Fe3Ni5 (Cmmm), Cu substituting for Fe (next to 4 Fe and 8 Ni), 1 in 12 by r2SCAN meta-GGA → substitution energy 0.29 eV